Calculations on Ag3Sc3ZrTe8 (space group R-3m, rhombohedral) with r2SCAN+rVV10 yield an electrons per atom (filled shells, Ag 4d) of 9.9, a band centre from the valence band top (filled shells, Ag 4d) of -4.19 eV, an electrons per atom (filled shells, Sc 3d) of 1.7, a band centre from the valence band top (filled shells, Sc 3d) of -2.63 eV, an electrons per atom (filled shells, Zr 4d) of 2.7 and an electrons per atom (filled shells, Te 5s) of 1.8.

With DFT (r2SCAN), we obtain for ScTaNbO6 (space group P4_2nm, tetragonal) a net magnetic moment of 0.00 μB/atom.

With r2SCAN+U shifted to the HSE06 gap, we obtain for KFeAs2O7 (space group P-1, triclinic) an onset of direct absorption at 1 per μm of 4.21 eV, a computed onset above band gap of 0.05 eV, an onset of direct absorption at 10 per μm of 4.38 eV, a direct absorption at 589 nm of 0.00 per μm and an efficiency of an ideal solar cell 0.5 μm thick by direct absorption of 0.0 %.

Calculations on BaZn9Al2 (space group I4_1/amd, tetragonal) with DFT (r2SCAN) yield a permittivity at 633 nm (ε1) of -20 and a permittivity at 633 nm (ε2) of 36.